Computed values

r2SCAN gives Y3WO7 in C2221 a crystal density of 6.51 g/cm^3, an energy relative to the most stable decomposition products of 52 meV/atom and an E_coh per atom of 7.05 eV/atom.